Simulation summary

rigid-ion Morse (force field) run on ordered Ge0.5Si0.5O2 in #65, +1.5% [001]/[010] shear strain finished: elastic strain energy = 0.552 meV/atom, σ_shear = 1.367 GPa
BLYP+D3 run on ordered SrBr0.5I1.5 in #156 finished: average electron effective mass = 0.69 mₑ
r2SCAN+D3(BJ) run on CdSnO2 in #99, at p = 3 GPa finished: cell length a = 3.852 Å, unit-cell parameter c = 4.193 Å, crystal density = 7.023 g cm⁻³, nearest-neighbor distance averaged over all atoms = 2.171 Å, smallest first-neighbour distance of tin = 2.150 Å, distance from Sn to its farthest first-shell neighbor = 2.150 Å
PBE run on ordered Cd0.5Zn0.5Te in #160 finished: crystal density = 5.466 g cm⁻³, nearest-neighbor distance averaged over all atoms = 2.728 Å, cell length a = 4.522 Å, unit-cell parameter c = 22.29 Å, mean Te-site bond distance (CN = 4) = 2.777 Å
PBE run on Pb3HfZr2O9 in P4/mmm finished: crystal density = 8.564 g cm⁻³, nearest-neighbor distance averaged over all atoms = 2.256 Å, cell length a = 4.175 Å, unit-cell parameter c = 12.53 Å, mean Zr-site bond distance (CN = 6) = 2.091 Å
PBE run on RbMgInP2 in #115 finished: average electron effective mass = 0.19 mₑ
PBEsol run on TiPdZn2 in #225 finished: cell length a = 6.085 Å, crystal density = 8.403 g cm⁻³, nearest-neighbor distance averaged over all atoms = 2.635 Å, smallest first-neighbour distance of zinc = 2.635 Å, distance from Zn to its farthest first-shell neighbor = 2.635 Å
PBE run on PbCdS2 in #123, at p = 3 GPa finished: cell length a = 4.014 Å, unit-cell parameter c = 5.670 Å, crystal density = 6.976 g cm⁻³, nearest-neighbor distance averaged over all atoms = 2.835 Å, smallest first-neighbour distance of cadmium = 2.835 Å, distance from Cd to its farthest first-shell neighbor = 2.838 Å
LDA run on Nb2MoN3 in #187 finished: DOS near E_F (about ±0.4 eV) = 0.373 states/eV per atom
PBE run on ordered In0.2Ga0.4Al0.4As in #8 finished: volume per atom = 25 Å^3/atom
PBEsol run on Li3TaNb2O9 in #8 finished: volume per atom = 12 Å^3/atom
HSE06@PBE run on CsP4F13 in I-4, -0.75% uniaxial strain along [001] finished: computed VBM–CBM gap = 6.2 eV
PBE run on Y4Co7Ge6 in #229 finished: enthalpy of formation = -0.6 eV per atom
PBE run on ordered Zr0.5Hf0.5O2 in #13 finished: average electron effective mass = 0.64 mₑ
GFN1-xTB (tight binding) run on Si8C3Ge5 in Cm, -1.2% biaxial strain in the (001) plane finished: volume per atom = 18 Å^3/atom
PET-OMat-S (machine-learned potential) run on ZrMn6Al3As3 in #187 finished: elastic modulus C44 = 82.17 GPa, polycrystalline Poisson's ratio ν (Hill average) = 0.219, longitudinal sound velocity v_l (polycrystalline) = 6.349 km s⁻¹, transverse acoustic velocity v_T in polycrystalline form = 3.807 km s⁻¹, Debye temperature from elastic constants = 517.5 K